Simulation summary

With HSE06+TS (on r2SCAN+rVV10's structures, with its gain from restacking), we obtain for InCrNbO7 (P-3, No. 147) (scheme: MBD-FI, parts: layers) a HSE06 exfoliation energy E_exf with TS dispersion correction of 26.5 meV/Å².
With HSE06+TS (on r2SCAN+D4's structures), we obtain for metaarsenic acid (HAsO3) (P-1, No. 2) (scheme: MBD, parts: layers) a HSE06 exfoliation energy E_exf with TS dispersion correction of 47.6 meV/Å².
With HSE06+TS, we obtain for ordered PbSnSe1.8S0.2 (Cm, No. 8) (scheme: MBD-FI, parts: layers) a HSE06 exfoliation energy E_exf with TS dispersion correction of 28.6 meV/Å².
With HSE06+TS (on r2SCAN+rVV10's structures), we obtain for 1T-chromium ditelluride (scheme: MBD-FI, parts: layers) a HSE06 exfoliation energy E_exf with TS dispersion correction of 29.3 meV/Å².
With HSE06+TS (on r2SCAN+D4's structures), we obtain for Ta2Se (P4/nmm, No. 129) (scheme: MBD-FI, parts: layers) a HSE06 exfoliation energy E_exf with TS dispersion correction of 67.5 meV/Å².
Calculations on Nb2SiSe4Cl3 (R3, No. 146) (scheme: MBD-FI, parts: layers) with HSE06+TS yield a HSE06 exfoliation energy E_exf with TS dispersion correction of 10.8 meV/Å².
With HSE06+TS (on r2SCAN+rVV10's structures), we obtain for NbPdTe5 (Cmcm) (scheme: MBD-FI, parts: layers) a HSE06 exfoliation energy E_exf with TS dispersion correction of 25.9 meV/Å².
With HSE06+TS (on r2SCAN+rVV10's structures), we obtain for 1T-silicon ditelluride (P-3m1, No. 164) (scheme: MBD-FI, parts: layers) a HSE06 exfoliation energy E_exf with TS dispersion correction of 18.7 meV/Å².
With HSE06+TS (on r2SCAN+rVV10's structures), we obtain for aluminum oxide hydroxide (AlO(OH)) (Cmc21, No. 36) (scheme: MBD-FI, parts: layers) a HSE06 exfoliation energy E_exf with TS dispersion correction of 81.3 meV/Å².
With HSE06+TS (on r2SCAN+U+rVV10's structures), we obtain for Mn(H2PO4)2 (C2/c, No. 15) (scheme: MBD-FI, parts: layers) a HSE06 exfoliation energy E_exf with TS dispersion correction of 20.5 meV/Å².
Calculations on antimony(III) phosphate (SbPO4) (P21/m, No. 11) (scheme: MBD-FI, parts: layers) with HSE06+TS (on r2SCAN+rVV10's structures) yield a HSE06 exfoliation energy E_exf with TS dispersion correction of 27.2 meV/Å².
Calculations on tantalum ditelluride (TaTe2) (C2/c, No. 15) (scheme: MBD-FI, parts: layers) with HSE06+TS (on r2SCAN+D4's structures) yield a HSE06 exfoliation energy E_exf with TS dispersion correction of 22.8 meV/Å².
With HSE06+TS (on r2SCAN+D4's structures), we obtain for Te2SO7 (Pmn21) (scheme: MBD, parts: layers) a HSE06 exfoliation energy E_exf with TS dispersion correction of 40.3 meV/Å².
With HSE06+TS (on r2SCAN+rVV10's structures), we obtain for NaSnP (R3m, No. 160) (scheme: MBD-FI, parts: layers) (remark: unreliable with an alkali metal) a HSE06 exfoliation energy E_exf with TS dispersion correction of 102.9 meV/Å².
Calculations on VO2(IO3) (Pc, No. 7) (scheme: MBD-FI, parts: layers) with HSE06+TS (on r2SCAN+D4's structures) yield a HSE06 exfoliation energy E_exf with TS dispersion correction of 36.0 meV/Å².
With HSE06+TS, we obtain for r-boron monosulfide (R-3m, No. 166) (scheme: MBD-FI, parts: layers) a HSE06 exfoliation energy E_exf with TS dispersion correction of 22.7 meV/Å².